First-principles data

Formula, System, Method, Remark, Result
non-crystalline Ga2O3, "Ga atom (bonded to 5 O; 3.72 Å from the defect) at interstitial H (charge -1; as H on metal; nearest metals Ga at 1.6 Å, Ga at 2.0 Å, Ga at 2.7 Å, Ga at 2.8 Å and Ga at 3.2 Å)", r²SCAN, "not checked against measurements; a learned potential made the glass; usually not the lowest form at this charge; without the cell's charged background, about 0.2 eV higher per unit of positive charge; with the core hole its sign may differ", initial-state Ga 1s binding-energy shift (relative to its element's mean in the defect-free film) -0.40 eV; initial-state Ga 1s binding-energy shift (relative to the same atom without the defect) -0.25 eV
In-Zn-O in the amorphous phase (In:Zn at. ratio 1:5), "Zn atom (neighbours O at 1.91, 1.95 and 1.96 Å; H at 1.73 Å; nearest metal Zn at 2.97 Å; 1.73 Å from the defect) at interstitial H (charge 0; as H on metal; nearest metals Zn at 1.7 Å, Zn at 1.7 Å, Zn at 2.4 Å, Zn at 2.7 Å and Zn at 2.8 Å)", r²SCAN, a learned potential made the glass; this form is never the stable one in HSE06, net s spin on the atom (in its PAW sphere) -0.006 electrons; net p spin on the atom (in its PAW sphere) 0.013 electrons; net d spin on the atom (in its PAW sphere) 0.048 electrons
"H-covered 4H-SiC(000-1) with bilayer steps, apart from the reacting sites", "reaction SiH2(g) → SiH2* (addition to dangling bonds; the Si atom bridges the two sites) at an atom of a step's edge and a top atom bonded to it (bare Si and bare C), 2.62 nm² cell", r2SCAN+rVV10, not checked against measurements; a structure isn't fully relaxed, reaction energy (from the separated reactants to the product) -3.49 eV
a free-standing (001) film of 2 cation layers cut from brookite (Pbca) TiO2, "indexed on a 9.2 × 5.4 × 5.1 Å cell, bare", r2SCAN on r2SCAN+rVV10 geometries, not checked against measurements; these methods wrongly put other TiO2 phases below rutile, energy of the crystal that it was cut from relative to the bulk rutile (P42/mnm) phase -28.7 meV per cation
Fe-doped polar orthorhombic ZrO2 (Pca2₁) with Fe on 18.8% of cation sites and charge-compensating vacancies on 4.69% of O sites, "stress-free, one quasi-random Zr26Fe6O61 cell, uniform polarization reversal through the tetragonal structure", r²SCAN, the same calculation in r2SCAN+rVV10 missed its lab check; includes an atom's hop to another site; probably an upper bound; an electronic state is unsure; real films switch at far lower fields, intrinsic coercive field from the path's steepest slope (forward) 9.4 MV/cm; intrinsic coercive field from the path's steepest slope (backward) 16.1 MV/cm
lone Mo adatom at a step of Rh(100) whose edge runs along a close-packed row, -, transition-state theory on RPBE with PBEsol's prefactor, the same calculation in r2SCAN+rVV10 missed its lab check on barriers, rate per path of hopping on the terrace (25 °C) 1.8e-09 s⁻¹; rate per path of hopping on the terrace (100 °C) 3.3e-05 s⁻¹; rate per path of hopping on the terrace (250 °C) 2.3 s⁻¹; rate per path of hopping on the terrace (400 °C) 1100 s⁻¹
"Pt(MeCp)Me3 adsorbed on Ru(0001), with a full layer of H in fcc hollows", "coverage 0.99 per nm², intact", r2SCAN+rVV10, -, net Bader charge on the adsorbate 0.07 e; work function change on adsorption -0.15 eV
N dangling bond with three Ga back bonds close to the interface of Al2SiO5 on (0001) GaN, "1.0 Å into the GaN from interface 2, the N face, (000-1), of GaN against Al2SiO5, total charge 0, reaction: N• + H2 → N-H + H", r2SCAN+rVV10, one path at one site in one model; not checked against measurements, energy of the initial state relative to the neutral dangling bond alone and H2 in the gas 0.02 eV; energy of the transition state relative to the neutral dangling bond alone and H2 in the gas 0.23 eV; energy of the final state relative to the neutral dangling bond alone and H2 in the gas -0.35 eV; reaction energy from separated reactants to separated products -0.18 eV
"freestanding (101)-oriented HfO2 thin film 8 cation layers thick, cut from the ferroelectric orthorhombic Pca2_1 phase", "polar axis c, 1×2 cell, with 1 × (OH⁻ added on the positive face and H⁺ added on the negative face) per 73 Å² cell", r2SCAN+rVV10, not checked against measurements; includes the effect of the field from its faces' net charge, "excess energy per surface area (mean of both faces, relative to the crystal and free H2O at 0 K) 1.920 J/m²; energy relative to the bulk monoclinic (P21/c) phase and free H2O at 0 K 590.0 meV per cation; energy change from the bare film (per pair of charges put on the faces, taking up H2O, negative if favorable) -4.085 eV"
"methylated amorphous SiO2 (a model of SiOCH), with 2.8 Si-CH3 and 1.4 OH per nm²", "triisobutylaluminium adsorbed, 1.45 nm² cell, gas at 10 Pa", transition-state theory on optB88-vdW//r2SCAN+rVV10, not checked against measurements; crowded by its periodic images; one patch of a glass that a learned potential made; the slab may have a lower form, "log10 of the equilibrium fractional coverage by the intact molecule, ignoring reactions (250 °C) -1.7"
wurtzite Al0.67Sc0.33N doped with 16.7% La on the cation sites, "(0001) film at -2% biaxial strain, one quasi-random Al24Sc16La8N48 cell", r2SCAN+rVV10, -, effective coordination number of N 3.4; mean bond length of N 1.977 Å
low-density a-InGaZnO4 model with ρ = 4.75 g·cm⁻³, "O atom (bonded to 1 Ga and 2 Zn at 1.82 to 1.98 Å), defect-free, quenched sample 3", HSE06 on r2SCAN geometries, "such values missed their lab check; a learned potential made the glass; the sign means little, as η is near 1", quadrupole coupling C_Q of ¹⁷O -3.93 MHz
interstitial O2 molecule in amorphous In-Ga-Zn oxide (In:Ga:Zn = 2:3:1), "at a site beside a void where it rests at charge 0 as a triplet O2 molecule, with O bonded to no metal, and O bonded to no metal", HSE, "a learned potential made the glass; not checked against measurements, and a related check on crystals missed; one site in one model", transition level below conduction band (0/-1) 0.83 eV
clean GaN (10-10), "neutral Sc atom on Ga's site, 1.32 nm² cell", r2SCAN+rVV10, this method missed its lab check, segregation energy from the sixth atomic layer to the top atomic layer (negative if favourable) -0.59 eV; segregation energy from the sixth atomic layer to the second atomic layer (negative if favourable) -0.17 eV; segregation energy from the sixth atomic layer to the third atomic layer (negative if favourable) -0.08 eV; segregation energy from the sixth atomic layer to the fourth atomic layer (negative if favourable) 0.01 eV
Na + Ir system (two neutral atoms in free space), "lowest electronic state found, relative to the separate atoms", scalar-relativistic Hartree-Fock, not checked against measurements, interaction energy (0.25 Å apart) 8070.2 eV; interaction energy (0.3 Å apart) 5142.9 eV; interaction energy (0.35 Å apart) 3442.1 eV; interaction energy (0.4 Å apart) 2399.8 eV; interaction energy (0.45 Å apart) 1719.1 eV; interaction energy (0.5 Å apart) 1249.0 eV
gas-phase reaction Mo(MeCp)(CO)(NO) + SiH3OH → MoH(OSiH3)(MeCp)(CO)(NO), "second reactant: a molecular model of a lone silanol, in its smallest model; surface modeled: silica", ωB97X-D3(BJ), -, "H-O distance (broken bond, in the product) 3.48 Å; H-O Mayer bond order (broken bond, in the product) 0.00; Mo-H distance (new bond in the product) 1.69 Å; Mo-H Mayer bond order (new bond in the product) 0.78; Mo-O distance (new bond in the product) 2.04 Å; Mo-O Mayer bond order (new bond in the product) 0.73"